ordered InAs0.5P0.5 (P-4m2), interstitial In; r2SCAN+rVV10; volume that one added In atom takes up 33.5 Å³; change of the cell's net moment with one In atom added 0.00 μB